Computed values

| compound | symmetry | case | method | result |
|---|---|---|---|---|
| cesium copper manganese iodide CsCuMn2I8 | P-3 | - | r2SCAN+U+rVV10 | copper 3d density of states at the Fermi energy per eV per copper atom 0.49; manganese 3d density of states at the Fermi energy per eV per manganese atom 0.078; iodine 5p density of states at the Fermi energy per eV per iodine atom 0.45 |
| intermetallic Mg2Hf2Ir3 | R-3m | 193Ir Mössbauer spectrum | DFT (r2SCAN) | average Mössbauer isomer shift (IS) referenced to iridium metal 1.14 mm/s |